Calculations on the first transition state in the aqueous cleavage of the Si-Ge bond of SiH(GeH3)F-GeH3 (a cluster model of SiGe) by HF (3 further explicit waters, etchant at 1 mol/L, associative path; at this point: Si-F forms and H transfer) with ωB97M-V/SMD//B3LYP-D4 yield a Wiberg index of the scissile Si–Ge bond to the leaving group of 0.97, an intrinsic atomic orbital (IAO) charge on the Si center of 0.82 e, a charge of the departing Ge atom in the intrinsic atomic orbital basis of 0.20 e and a Wiberg bond index of the forming Si–F bond of 0.15.